Simulation summary

Formula & System & Method & Remark & Result \\
\hline
amorphous Al2O3 with 7.2 OH per nm² & bis(tert-butylimido)bis(dimethylamido)molybdenum adsorbed on a full inhibitor layer of acetylacetone (enol) (bound by Hacac + OH* → C5H7O2* + H2O; 3.6 per nm²), 1.11 nm² cell, gas at 10 Pa & transition-state theory on optB88-vdW//r2SCAN+rVV10 & not checked against measurements; crowded by its periodic images; one patch of a glass that a learned potential made; the slab has a lower form; with estimated vibrations & log10 of the equilibrium fractional coverage by the intact molecule, ignoring reactions (250 °C) -5.4 \\
gaseous InCl2(PH3) & name: dichloro(phosphine)indium & ωB97M-V without VV10//ωB97X-D3(BJ) & not checked against measurements & mean static electronic polarizability 15.2 Å³ \\
Ru(0001)/a-TiO/Ru(0001) sandwich with a roughly 7 Å melt-quenched TiO layer between hcp Ru electrodes & the lowest in energy of 3 small samples, listed from the bottom up, close-packed rows parallel & r2SCAN & this method missed its lab check; a learned potential made the glass & rigid work of separation (at the weakest rigid cut) 4.30 J/m²; relaxed work of separation (at the weakest rigid cut) 2.30 J/m²; rigid work of separation (between the lower Ru and the TiO) 5.44 J/m²; rigid work of separation (between the TiO and the upper Ru) 5.59 J/m² \\
Pt grown pseudomorphically on clean θ-TaN(0001) with Ta termination & - & r2SCAN+rVV10 & this method missed its lab check on wetting; the slab's magnetism may be an artefact & energy per atom to add monolayer 1 from the unstrained bulk metal (negative if it wets) -1.49 eV; energy per atom to add monolayer 2 from the unstrained bulk metal 0.17 eV; energy per atom to add monolayer 3 from the unstrained bulk metal 0.30 eV; change in surface energy from the first monolayer, against the bulk metal -3.22 J/m²; binding energy per atom of the first monolayer against free atoms (positive if bound) 7.60 eV \\
GaMe3 adsorbed on Si(110), with one H on each top Si atom & coverage 0.80 per nm², intact & r2SCAN+rVV10 & - & deformation energy of the surface 0.01 eV; deformation energy of the adsorbate 0.03 eV; interaction energy of the deformed adsorbate and surface -0.45 eV; nonlocal dispersion term of the adsorption energy -0.26 eV \\
loss of one H atom from adsorbed Ti(NH3)Cl4 to the N/Ti-terminated TiN(100) surface, leaving Ti(NH2)Cl4* and H* & - & rev-vdW-DF2 & a much lower path may exist & N-H distance in the transition state (breaking bond) 1.40 Å; magnitude of the transition state's imaginary frequency (rigid slab) 1422 cm-1; net Bader charge on the adsorbate in the transition state -0.78 e; zero-point correction to the forward barrier -0.15 eV \\
Si(001)-(2×1)-H surface, one Sb atom located just below the surface reaction site & reaction H* + H* → H2(g) (recombinative desorption) at neighbouring atoms of two dimers in one row (Si-H and Si-H), 2.36 nm² cell & r2SCAN+rVV10 & this method missed its lab check on barriers; its electronic state is in doubt & activation barrier 1.55 eV; reverse barrier (from the adsorbed products) 0.33 eV \\
perovskite-structured GdScO3 & (001) film at -2% biaxial strain, space group P21/m, pseudocubic axes a ≤ b & PBEsol & not checked against measurements & lattice constant a 3.860 Å; lattice constant b 3.860 Å; lattice constant c 4.014 Å; volume per formula unit 59.74 Å³; mean bond angle at the anions that join octahedra 141.0 degrees; largest deviation of a cell angle from 90° 2.9 degrees \\